Calculated properties

Calculations on the etch step (*O)3SiF + HCl(g) + NH3(g) → (*O)2SiClF + *OH + NH3(g) (HCl breaking the Si-O back bond, with NH3 as the proton's relay) on amorphous SiO₂ with a surface OH concentration of 4.1 × 10¹⁴ cm⁻² (reacting Si: initial d(Si-F) = 1.58 Å, d(Si-O) = 1.60, 1.61, 1.63 Å, 1.63 Å bond broken, 1.45 nm² supercell) with RPBE//r2SCAN+rVV10 (remark: not checked against measurements; a proton is already shared or passed in the adsorbed state; one patch of a glass that a learned potential made; one site of one small amorphous model; the reference surface relaxed to a lower form; the surface is metastable, as it has a lower form) yield a co-adsorption energy of both molecules before reaction (negative if bound) of -0.76 eV.
Calculations on the etch step (*N)2(*NH)SiCl + HF(g) + H2O(g) → (*N)2SiClF···*NH2 + H2O(g) (HF adding across the Si-N back bond (to *NH), with H2O as the proton's relay) on β-Si₃N₄(0001) with a mixed termination of 6.0 NH₂ nm⁻² and 6.0 NH nm⁻² (simulation box with 1.50 nm² in-plane area) with RPBE//r2SCAN+rVV10 (remark: not checked against measurements) yield a co-adsorption energy of both molecules before reaction (negative if bound) of -0.62 eV, a reaction energy (from the separated reactants to the separated products, at the best site found) of 0.72 eV and a reaction energy (from the separated reactants to the adsorbed products, before desorption) of 1.03 eV.
With HSE06-D3(BJ)//r2SCAN+rVV10 with a ωB97M-V cluster correction, we obtain for the etch step (*Si)3SiBr + H2O(g) + H2O(g) → (*Si)3Si(OH) + HBr(g) + H2O(g) (H2O replacing Br, with a second H2O as the proton's relay) on slab of Si(111) whose top-layer atoms are each capped with one Br (simulation box with 1.15 nm² in-plane area) (remark: not checked against measurements) a co-adsorption energy of both molecules before reaction (negative if bound) of -0.46 eV, a reaction energy (from the separated reactants to the separated products) of 0.18 eV, a reaction energy (from the separated reactants to the adsorbed products, before desorption) of -0.46 eV and a desorption energy of both gaseous products of 0.64 eV.
Calculations on the etch step *AlF2 + *O + HF(g) + H2O(g) → *AlF2-F + *O-H + H2O(g), where F is shared with Al (HF splitting its H-F bond over AlF2 and O, with H2O as the proton's relay) on a-Al₂O₃ with 7.2 F atoms/nm² (initial bonded neighbors of the site's Al atom: F 1.65 Å, F 1.72 Å, O 1.79 Å, O 1.82 Å, 1.11 nm² slab cell) with RPBE//r2SCAN+rVV10 (remark: not checked against measurements; one patch of a glass that a learned potential made; one site of one small amorphous model; the surface is metastable, as it has a lower form) yield a co-adsorption energy of both molecules before reaction (negative if bound) of -1.53 eV.